Simulation summary

Q: What does an optimally tuned hybrid (PBE-based, with a spin-orbit correction) give for beta-lithium orthotantalate (space group #15)?
A: The theoretical band gap indirectness (E$_{dir}$ − E$_{g}$) from the optimally tuned hybrid is 0.07 eV.

Q: What does an optimally tuned hybrid (PBE-based, with a spin-orbit correction) give for monoclinic LiSr$_{3}$AlSb$_{2}$Se$_{2}$ (space group #14)?
A: The theoretical band gap indirectness (E$_{dir}$ − E$_{g}$) from the optimally tuned hybrid is 0.08 eV.

Task: estimate the an optimally tuned hybrid (PBE-based, with a spin-orbit correction) result for orthorhombic Cs$_{2}$Cd$_{3}$S$_{4}$ (space group #72).
Answer: theoretical band gap indirectness (E$_{dir}$ − E$_{g}$) from the optimally tuned hybrid 0.00 eV

Task: estimate the an optimally tuned hybrid (PBE-based, with a spin-orbit correction) result for hexagonal KNbO$_{2}$ (space group #187).
Answer: theoretical band gap indirectness (E$_{dir}$ − E$_{g}$) from the optimally tuned hybrid 0.35 eV

Q: What does an optimally tuned hybrid (PBE-based, with a spin-orbit correction) give for In3GaO6 (space group Ia-3)?
A: The theoretical band gap indirectness (E$_{dir}$ − E$_{g}$) from the optimally tuned hybrid is 0.07 eV.

Q: What does an optimally tuned hybrid (PBE-based, with a spin-orbit correction) give for tetragonal CsCuWTe$_{4}$ (space group #82)?
A: The theoretical band gap indirectness (E$_{dir}$ − E$_{g}$) from the optimally tuned hybrid is 0.36 eV.

Task: estimate the an optimally tuned hybrid (PBE-based, with a spin-orbit correction) result for spinel Y$_{2}$CdS$_{4}$.
Answer: theoretical band gap indirectness (E$_{dir}$ − E$_{g}$) from the optimally tuned hybrid 0.00 eV

Q: What does an optimally tuned hybrid (PBE-based, with a spin-orbit correction) give for monoclinic KNaBiS$_{2}$ (space group #7)?
A: The theoretical band gap indirectness (E$_{dir}$ − E$_{g}$) from the optimally tuned hybrid is 0.02 eV.

Task: estimate the an optimally tuned hybrid (PBE-based, with a spin-orbit correction) result for monoclinic GeTa$_{2}$O$_{6}$ (space group #9).
Answer: theoretical band gap indirectness (E$_{dir}$ − E$_{g}$) from the optimally tuned hybrid 0.01 eV

Task: estimate the an optimally tuned hybrid (PBE-based, with a spin-orbit correction) result for tetragonal ScGaTeO$_{6}$ (space group #102).
Answer: theoretical band gap indirectness (E$_{dir}$ − E$_{g}$) from the optimally tuned hybrid 0.00 eV

Task: estimate the an optimally tuned hybrid (PBE-based, with a spin-orbit correction) result for tetragonal BaAg$_{2}$GeS$_{4}$ (space group #121).
Answer: theoretical band gap indirectness (E$_{dir}$ − E$_{g}$) from the optimally tuned hybrid 0.50 eV

Q: What does an optimally tuned hybrid (PBE-based, with a spin-orbit correction) give for rhombohedral HgGeF$_{6}$ (space group #148)?
A: The theoretical band gap indirectness (E$_{dir}$ − E$_{g}$) from the optimally tuned hybrid is 0.00 eV.